Al3Sc (#221), randomly placed Si atoms on Al sites, 12.0 per 100 lattice sites, or 16% of the Al sites by LDA on PBEsol geometries => density of states at the Fermi level 0.35 states/(eV atom)
MoP (P-6m2), free-standing 0.65 nm thick (11-20) film, 4 atomic layers, with 5.6 O atoms/nm² adsorbed in an ordered layer on the top face by PBEsol + non-self-consistent spin-orbit coupling on rescaled r2SCAN geometries (remark: a lower magnetic state may have been missed; functionals differ widely on its moments) => density of states at the Fermi level (per atom of the conductor) 0.575 states/(eV atom)
Ru (#194), randomly placed Hf atoms on Ru sites, 12.0 per 100 lattice sites by r2SCAN on PBEsol geometries => density of states at the Fermi level 0.80 states/(eV atom)
CoSi2 (#225), randomly placed interstitial C atoms, 5.8 per 100 lattice sites, begun on the site that a DFT search chose by LDA on PBEsol geometries (remark: the interstitials may not be on their most stable site) => density of states at the Fermi level 0.28 states/(eV atom)
Co2Si (#62), randomly placed Si vacancies, 12.0 per 100 lattice sites, or 36% of the Si sites, begun with parallel moments by LDA on PBEsol geometries (remark: any ferromagnetism of this host is weak, and may not be real; the lattice partly rebuilt itself on relaxing; a cell changed shape, which a film might not allow; not fully relaxed) => density of states at the Fermi level 1.1 states/(eV atom)
TaC (#225), free-standing 1.11 nm thick (110) film, 7 atomic layers by RPBE on rescaled r2SCAN geometries => density of states at the Fermi level 0.387 states/(eV atom)
AuAl2 (#225), free-standing 1.06 nm thick (110) film, 5 atomic layers by r²SCAN => density of states at the Fermi level 0.381 states/(eV atom)
TiSi2 (Fddd), free-standing 1.24 nm thick (111) film, with a the shortest axis and c the longest, 20 atomic layers, both faces Si-terminated and cut 0.28 Å above the next Si layer, with 4.4 O atoms/nm² adsorbed in an ordered layer on the top face by PBEsol on rescaled r2SCAN geometries (remark: partly reconstructed from the ideal cut) => density of states at the Fermi level (per atom of the conductor) 0.474 states/(eV atom)
Mo (#229), randomly placed Cu atoms on Mo sites, 12.0 per 100 lattice sites by LDA on PBEsol geometries => density of states at the Fermi level 0.67 states/(eV atom)
Cu2Al3 (P-3m1), randomly placed Cu vacancies, 6.0 per 100 lattice sites, or 15% of the Cu sites by GGA-PBEsol => density of states at the Fermi level 0.25 states/(eV atom)
HfN (#225), free-standing 0.9 nm thick (100) film, 4 atomic layers by RPBE on rescaled r2SCAN geometries => density of states at the Fermi level 0.477 states/(eV atom)
Ti72Al18O10 as a non-crystalline solid, melt-quenched by r2SCAN on PBEsol geometries (remark: a learned potential made the glass) => density of states at the Fermi level 0.91 states/(eV atom)
CuAl2 (#140), randomly placed Mg atoms on Al sites, 2.9 per 100 lattice sites, or 4% of the Al sites by GGA-PBEsol => density of states at the Fermi level 0.34 states/(eV atom)
ScAl (#221), antisite disorder, long-range order parameter 0.75, where 1 is ordered and 0 random, begun with parallel moments by LDA on PBEsol geometries (remark: relaxed without spin) => density of states at the Fermi level 0.79 states/(eV atom), energy above the perfect crystal 0.098 eV/atom
PdSi (#62), free-standing 1.84 nm thick (001) film, 24 atomic layers, both faces Si-terminated and cut 0.73 Å above the next Pd layer by PBEsol + non-self-consistent spin-orbit coupling on rescaled r2SCAN geometries => density of states at the Fermi level 0.327 states/(eV atom)
Au (#225), free-standing 1.19 nm thick (111) film, 5 atomic layers, with 6.8 H atoms/nm² adsorbed in an ordered layer on the top face by r²SCAN (remark: the adsorbed layer is unstable against desorbing as molecules) => density of states at the Fermi level (per atom of the conductor) 0.287 states/(eV atom)
Ir (Fm-3m), randomly placed W atoms on Ir sites, 2.9 per 100 lattice sites by LDA on PBEsol geometries => density of states at the Fermi level 0.87 states/(eV atom)
amorphous Co20Si80, melt-quenched, begun with parallel moments by LDA on PBEsol geometries (remark: not fully relaxed; a learned potential made the glass) => density of states at the Fermi level 0.34 states/(eV atom)
Rh (Fm-3m), randomly placed Sb atoms on Rh sites, 12.0 per 100 lattice sites by GGA-PBEsol => density of states at the Fermi level 1.2 states/(eV atom)
TiAl (#123), free-standing 0.56 nm diameter [100] nanowire, indices of the four-atom cell, 6 atoms per repeat, as Al3Ti3 by PBEsol on rescaled r2SCAN geometries (remark: functionals differ widely on its moments) => density of states at the Fermi level 0.836 states/(eV atom)
W (#229), randomly placed Ti atoms on W sites, 12.0 per 100 lattice sites by r2SCAN on PBEsol geometries => density of states at the Fermi level 0.37 states/(eV atom)
NiSi (Pnma), free-standing 1.28 nm thick (100) film, 20 atomic layers, both faces Si-terminated and cut 0.87 Å above the next Ni layer, with 5.4 Cl atoms/nm² adsorbed in an ordered layer on the top face by PBEsol on rescaled r2SCAN geometries => density of states at the Fermi level (per atom of the conductor) 0.402 states/(eV atom)
Ru2Si (#62), free-standing 0.87 nm diameter [100] nanowire, 24 atoms per repeat, as Ru16Si8 by PBEsol + non-self-consistent spin-orbit coupling on rescaled r2SCAN geometries (remark: partly reconstructed from the ideal cut) => density of states at the Fermi level 0.639 states/(eV atom)
ZrSi2 (#63), free-standing 0.73 nm thick (001) film, 4 atomic layers by r²SCAN => density of states at the Fermi level 0.377 states/(eV atom)